{"formula": "rhombohedral CSbO3", "sg": "R-3m, rhombohedral", "xc": "HSE06+D3", "density [g/cm³]": 4.582, "mean distance to the nearest neighbour [Å]": 1.516, "lattice constant a [Å]": 4.929, "lattice constant c [Å]": 18.78, "mean distance from Sb to its 6 nearest neighbours [Å]": 2.469}
{"formula": "orthorhombic In2TiY2", "sg": "Immm, orthorhombic", "xc": "r2SCAN", "density [g/cm³]": 5.761, "lattice constant a [Å]": 4.383}
{"formula": "monoclinic Ag3Na2Br5", "sg": "C2/m, monoclinic", "xc": "r2SCAN", "density [g/cm³]": 5.114, "mean distance to the nearest neighbour [Å]": 2.905, "lattice constant a [Å]": 13.71, "lattice constant b [Å]": 4.148, "lattice constant c [Å]": 10.07, "β of the conventional cell [°]": 119.3}
{"formula": "rhombohedral In2Sc3La2N7", "sg": "R3m, rhombohedral", "xc": "r2SCAN", "density [g/cm³]": 6.456, "mean distance to the nearest neighbour [Å]": 2.355, "lattice constant a [Å]": 3.387, "lattice constant c [Å]": 57.51, "mean distance from the La site to its 6 nearest neighbours [Å]": 2.522}
{"formula": "orthorhombic W5HfTa2", "sg": "Pmm2, orthorhombic", "xc": "r2SCAN", "density [g/cm³]": 17.64, "mean distance to the nearest neighbour [Å]": 2.639, "lattice constant a [Å]": 5.141, "lattice constant b [Å]": 5.152, "lattice constant c [Å]": 5.187, "mean distance from the Hf site to its 14 nearest neighbours [Å]": 3.000}
{"formula": "OsCu5", "sg": "Cmmm", "xc": "r2SCAN", "density [g/cm³]": 11.75, "mean distance to the nearest neighbour [Å]": 2.523, "lattice constant a [Å]": 3.706, "lattice constant b [Å]": 10.63, "lattice constant c [Å]": 3.646, "mean distance from the Cu site to its 12 nearest neighbours [Å]": 2.566}
{"formula": "tetragonal ZnCuV4", "sg": "P4/mmm, tetragonal", "xc": "r2SCAN", "density [g/cm³]": 7.088, "mean distance to the nearest neighbour [Å]": 2.507, "lattice constant a [Å]": 2.507, "lattice constant c [Å]": 12.40, "mean distance from the Cu site to its 12 nearest neighbours [Å]": 2.611}
{"formula": "monoclinic W2SeSTe2", "sg": "Pm, monoclinic", "xc": "r2SCAN+rVV10", "density [g/cm³]": 9.028, "mean distance to the nearest neighbour [Å]": 2.538, "lattice constant a [Å]": 5.857, "lattice constant b [Å]": 3.383, "lattice constant c [Å]": 13.75, "β of the conventional cell [°]": 97.72}
{"formula": "MgIn2O4", "sg": "R3m", "xc": "r2SCAN", "density [g/cm³]": 5.961, "mean distance to the nearest neighbour [Å]": 2.078, "lattice constant a [Å]": 6.347, "lattice constant c [Å]": 15.23, "mean distance from the In site to its first shell of neighbours [Å]": 2.156}
{"formula": "MoPd3", "sg": "I4/mmm", "xc": "PBEsol", "density [g/cm³]": 11.88, "mean distance to the nearest neighbour [Å]": 2.707, "lattice constant a [Å]": 3.829, "lattice constant c [Å]": 7.918, "mean distance from the Pd site to its 12 nearest neighbours [Å]": 2.738}
{"formula": "trigonal Ni3IrCo5", "sg": "P31m, trigonal", "xc": "r2SCAN", "density [g/cm³]": 10.95, "mean distance to the nearest neighbour [Å]": 2.473, "lattice constant a [Å]": 4.343, "lattice constant c [Å]": 6.153, "mean distance from Ir to its 12 nearest neighbours [Å]": 2.522, "mean distance from Co to its 12 nearest neighbours [Å]": 2.506}
{"formula": "triclinic GaInAg2Br4I4", "sg": "P1, triclinic", "xc": "r2SCAN", "density [g/cm³]": 4.389, "mean distance to the nearest neighbour [Å]": 2.566, "lattice constant a [Å]": 7.286, "lattice constant b [Å]": 7.386, "lattice constant c [Å]": 8.915, "mean distance from Ga to its 4 nearest neighbours [Å]": 2.462}
{"formula": "rhombohedral Lu2S3", "sg": "R-3, rhombohedral", "xc": "r2SCAN", "density [g/cm³]": 6.040, "mean distance to the nearest neighbour [Å]": 2.643, "lattice constant a [Å]": 6.697, "lattice constant c [Å]": 18.94, "mean distance from the Lu site to its 6 nearest neighbours [Å]": 2.686, "experiment": "Lu2S3 (corundum, R-3c): density 6.25 g/cm³ (X-ray density, X-ray diffraction)"}
{"formula": "Zn2Ge2PAs3", "sg": "C2", "xc": "r2SCAN", "density [g/cm³]": 5.056, "mean distance to the nearest neighbour [Å]": 2.386, "lattice constant a [Å]": 12.39, "lattice constant b [Å]": 5.625, "lattice constant c [Å]": 5.605, "β of the conventional cell [°]": 116.6}
{"formula": "ScPdP", "sg": "F-43m", "xc": "r2SCAN", "density [g/cm³]": 5.671, "mean distance to the nearest neighbour [Å]": 2.588, "lattice constant a [Å]": 5.978, "mean distance from the P site to its 4 nearest neighbours [Å]": 2.588}
{"formula": "In3GaSb2As2", "sg": "Cm", "xc": "r2SCAN", "density [g/cm³]": 5.562, "mean distance to the nearest neighbour [Å]": 2.619, "lattice constant a [Å]": 14.56, "lattice constant b [Å]": 4.397, "lattice constant c [Å]": 7.652, "β of the conventional cell [°]": 100.1}